At the r²SCAN level, intermetallic Ta₂Nb₂Pd (Fmmm, #69) shows a single-crystal elastic constant C11 of 227 GPa, a single-crystal elastic constant C12 of 168 GPa, a single-crystal elastic constant C13 of 172 GPa, a single-crystal elastic constant C22 of 230 GPa, a single-crystal elastic constant C23 of 162 GPa and a single-crystal elastic constant C33 of 279 GPa.

According to r²SCAN+U, magnesium iron tin oxide (MgFeSn₂O₆) (P1, #1) has a single-crystal elastic constant C45 of -7.2 GPa, a single-crystal elastic constant C46 of -0.2 GPa and a single-crystal elastic constant C56 of -8.3 GPa.

At the r²SCAN level, platinum gold tin germanide (PtAu₂Sn₂Ge₂) (C2/m, #12) shows a single-crystal elastic constant C44 of 33.6 GPa, a single-crystal elastic constant C55 of 40.5 GPa, a single-crystal elastic constant C66 of 33.5 GPa, a single-crystal elastic constant C15 of -13.1 GPa, a single-crystal elastic constant C25 of 6.9 GPa and a single-crystal elastic constant C35 of -11.0 GPa.

According to r²SCAN, zirconium zinc germanide (ZrZn₂Ge) (P4/mmm, #123) has a single-crystal elastic constant C11 of 210 GPa, a single-crystal elastic constant C12 of 80.7 GPa, a single-crystal elastic constant C13 of 65.6 GPa, a single-crystal elastic constant C33 of 170 GPa, a single-crystal elastic constant C44 of 63.2 GPa and a single-crystal elastic constant C66 of 67.5 GPa.